1. clean (0001) surface of ruthenium, band of the skeletal bend at N bonded to two C, Ru and Ti (2 modes per cell) at the reacting site after the step Ti(NMe2)4 → Ti(NMe2)3* + NMe2*, 1.0 nm² cell: rev-vdW-DF2 (remark: such values missed their lab check in r2SCAN+rVV10; the product may have lower forms) ω_harm (intensity-weighted mean) 442 cm-1